Simulation summary

At the r2SCAN-D4//ωB97X-D3(BJ) level, the gas-phase dissociation Sn(allyl)Cl3 → Sn(allyl)Cl2 + Cl (remark: not checked against measurements) shows a bond dissociation energy at 0 K of 3.42 eV.
According to harmonic transition-state theory on r2SCAN+rVV10//rev-vdW-DF2, the surface reaction SiIOC(CH3)(CHC(CH3)(O))(ads) → acac(ads) + SiI(ads) on CoSi2(111) with Si termination (acac: acetylacetonate) (remark: the same calculation in rev-vdW-DF2 missed its lab check on barriers) has a log10 of the forward rate constant in s⁻¹ (200 °C) of -2.5, a log10 of the forward rate constant in s⁻¹ (300 °C) of 0.3, a log10 of the forward rate constant in s⁻¹ (400 °C) of 2.2 and a log10 of the backward rate constant in s⁻¹ (300 °C, per site at unit coverages) of 1.0.
According to scalar-relativistic PBE0, a pair of neutral Be and Pt atoms in vacuum (lowest electronic state found, spin-unrestricted) (remark: unlike r2SCAN's) has a net number of unpaired spins (0.25 Å apart) of 0.00.
According to PBEsol on r2SCAN+rVV10 geometries, a rutile-type TiO2–SnO2 superlattice with (110) interfaces (2 and 2 cation planes in turn, stress-free, space group P-1, the ideal rutile cell's axes a ≤ b) (remark: not checked against measurements) has a mean Born effective charge of Ti along a of 4.96 e, a mean Born effective charge of Ti along b of 4.80 e, a mean Born effective charge of Ti along c of 7.06 e, a mean Born effective charge of Sn along a of 4.60 e, a mean Born effective charge of Sn along b of 4.64 e and a mean Born effective charge of Sn along c of 4.41 e.
According to r2SCAN ΔSCF, a pair made of a substitutional sulfur atom and a substitutional selenium atom (S_Si–Se_Si) in silicon (Si) (charge 0, atom: Se with 3 Si at 2.41 to 2.42 Å, part of the defect) (remark: such values missed their lab check, which had only other elements; one k-point can split like atoms by about 0.3 eV; less sure, as charge may have moved towards the hole) has a core-level Se 3d binding-energy shift (relative to Se on Si's site at charge 0) of -0.50 eV and a final-state (screening) part of the Se 3d shift (relative to Se on Si's site at charge 0) of 0.11 eV.
According to r2SCAN+rVV10//rev-vdW-DF2, O2 adsorbed on Ru(10-15) precovered with 8.9 O per nm² (1.35 nm² cell) (remark: the same calculation in rev-vdW-DF2 missed its lab check on clean surfaces; the layer rearranges into a higher form than its reference, and a lower one may exist; an adsorbed state may be short-lived; it may split as it lands; the search may have missed a lower arrangement of the layer) has a change in adsorption energy from the clean surface (positive if weaker) of 1.02 eV.
According to DFT-r2SCAN, off-center O on Si's site in W5Si3 (I4/mcm) (the 8h Si site) (remark: not checked against measurements) has a formation energy relative to that of O's most stable site (extreme W-rich limit, where a native defect costs no energy) of 0.38 eV, a formation energy relative to that of O's most stable site (extreme Si-rich limit, where a native defect costs no energy) of 1.86 eV and a formation energy relative to that of O's most stable site (chemical potentials midway between their two extremes) of 0.92 eV.
At the DFT-r2SCAN level, P in place of an interfacial Al atom in the NiAl(110)/Ru(0001) coincidence cell (one solute atom per 0.93 nm², matched at 8:15 surface cells, rotated by 30°, Ru strained by -0.2% and -2.2%) (remark: not checked against measurements; an idealized interface, with no sites tried inside the Ru; the conductor would break within itself first) shows a free-surface segregation energy from a substitutional site in bulk NiAl (negative if bound) (solute on the Ru fracture surface) of -0.69 eV.
According to one-shot HSE06 on r2SCAN+rVV10 orbitals and geometries, a vacuum-separated ZrO2 (010) slab containing 4 cation planes and constructed from the non-centrosymmetric orthorhombic structure (space group Pca2_1) (polar axis c, bare) (remark: not checked against measurements; the k-mesh can miss a band edge) has an ionisation energy (mean of both faces) of 8.14 eV, an electron affinity (mean of both faces) of 2.87 eV and a calculated band gap (counting any surface states) of 5.3 eV.
At the LAK + Landauer transport level, Cu at the Σ5 (210)[001] symmetric tilt grain boundary in fcc Ir (substituting for Ir, 3.03 solute atoms per nm²) (remark: the same calculation in r2SCAN missed its lab check on pure metals' clean boundaries; may not be converged) shows a specific resistance added to the clean boundary's of 0.301 fΩ m², a specific resistance of 0.786 fΩ m², a mean electron reflection probability of 61.3 % and a Landauer conductance per area of 0.7804 ×10¹⁵ S/m².
According to r2SCAN+rVV10, (Ca, Zr) co-doped layered hexagonal GaN with 12.5% Ca and 12.5% Zr on the cation sites, layers held flat (stress-free, one quasi-random Ga36Ca6Zr6N48 cell) has an effective coordination number of Ga of 3.7, a mean bond length of Ga of 1.974 Å, an effective coordination number of Zr of 4.5, a mean bond length of Zr of 2.114 Å, an effective coordination number of Ca of 4.7 and a mean bond length of Ca of 2.283 Å.
According to r2SCAN-D4//ωB97X-D3(BJ), the gas-phase dissociative electron attachment e⁻ + InMe3(CO) → InMe3⁻ + CO (remark: not checked against measurements) has a thermochemical threshold energy at 0 K of -0.15 eV.
According to PBEsol on rescaled r2SCAN geometries, a pair of substitutional nickel (replacing copper) and interstitial oxygen atoms in copper (Cu) (Fm-3m, #225) (108-site supercell, 4.03 Å apart, sharing 1 host neighbour, O beside 6 Cu) (remark: not checked against measurements) has a binding energy (positive if they attract) of -0.008 eV.
According to DFT-PBEsol, diffusion of interstitial carbon in m-hafnium oxide (path: the lowest for long-range travel along one line, charge +4) (remark: a rival form or path lies close; not checked against measurements) has a migration volume (positive if pressure raises the barrier) of -11.3 Å³, a slope of the migration barrier with tensile biaxial strain in the (001) plane of -64 meV/% and a slope of the migration barrier with tensile strain under uniaxial stress along [100] of 187 meV/%.
According to a mean-field microkinetic model on r2SCAN+rVV10//rev-vdW-DF2 (worse than guessing on published processes), the Rh(CH2CHCH2)3/Si2H6 thermal ALD process for RhSi on Si-terminated RhSi(011) (MnP type, b < a < c setting) (doses: 10 Pa for 2 s then 100 Pa for 10 s, with 5 s purges) (remark: this model missed its lab check; growth from the precursor alone may be false; the precursor already loosens a ligand as it lands; the model has no sink for the precursor's carbon, so any that stays limits growth; self-limited growth, with solid C favoured) has a net Rh growth per cycle (200 °C) of 1.1 atoms/nm², a net Si growth per cycle (200 °C) of 1.5 atoms/nm², a net Rh growth per cycle (300 °C) of 2.3 atoms/nm² and a net Si growth per cycle (300 °C) of 3.0 atoms/nm².
At the PBE0-D3(BJ)//ωB97X-D3(BJ) level, the CBrI2 + I⁺ + 2e⁻ channel in the electron ionization of gas-phase CBrI3 shows a thermochemical threshold energy at 0 K of 11.88 eV.
According to PBEsol ΔSCF on r2SCAN+rVV10 geometries, an O atom (bonded to C, and to Ru of the surface; one of 4 alike) of intact adsorbed Cr(CO)6 on bare RuAl(110) surface (coverage 1.00 per nm²) (remark: not checked against measurements; at best metastable, as a reacted form is lower) has a core-level O 1s binding-energy shift (relative to O bonded to C in gaseous Cr(CO)6, after adding the adsorbate-free surface's work function) of -4.06 eV.
According to DFT-HSE06, Ni3Sn-type lanthanum trialuminide (P63/mmc, #194) (r2SCAN structure) has a mean Fermi velocity of 6.74 ×10⁵ m/s.
According to r2SCAN+rVV10//rev-vdW-DF2, the reaction AlH3Cl* + WO2Cl* → WHO2Cl* + AlH2Cl* on W(110) (remark: this method puts whole depositions too far uphill) has a reaction energy (each species adsorbed separately) of 0.32 eV.
At the DFT-HSE06 level, an interstitial carbon atom (C_i) in aluminum nitride (AlN) (net spin 2 μB at charge 0 and 1 μB at charge -1, in a metastable form at charge 0) (remark: the spin is unsure) shows a mass-weighted displacement ΔQ between the charge states (0/-1) of 1.87 amu^½ Å and a largest displacement of an atom between the charge states (0/-1) of 0.27 Å.
According to LDA on r2SCAN+rVV10 geometries, a vacuum-separated HfO2 (001) slab containing 6 cation planes and constructed from the non-centrosymmetric orthorhombic structure (space group Pca2_1) (polar axis c, 1×2 cell, with 2 × (OH⁻ added on the positive face and H⁺ added on the negative face), doped with 2 Nd for Hf and 1 O vacancy per 52 Å² cell, dopants in the middle layers) (remark: not checked against measurements; the doped film is only metastable; sensitive to the arrangement of H; its sign can depend on which middle layer the dopants took) has a change on doping in the vacuum-level step (polarization's positive face minus polarization's negative face) of -1.41 eV.
According to PBE0-D3(BJ), the gas-phase reaction TiCl3(dmae) → TiCl3 + dmae (dmae: 2-dimethylaminoethoxo) (remark: not checked against measurements) has a bond dissociation enthalpy at 298 K of 402.0 kJ/mol and a reaction entropy at 298 K and 1 bar of 215 J/(mol K).
At the ωB97X-D3(BJ) level, the activated complex through which MoF6 and AlH(CH3)2 exchange ligands in the gas phase to form MoHF5 and Al(CH3)2F (singlet path, step 2 of 2) shows a magnitude of the imaginary frequency of 90 cm-1 and a total Hirshfeld charge on the first reactant's atoms of -0.23 e.
According to PBEsol at r2SCAN's lattice, interstitial H next to interstitial H in anatase TiO2 (I41/amd) (charge +2, C2h symmetry, local vibrational mode: the highest of 4, shared by the defect's H and H) has a harmonic wavenumber of 3413 cm-1.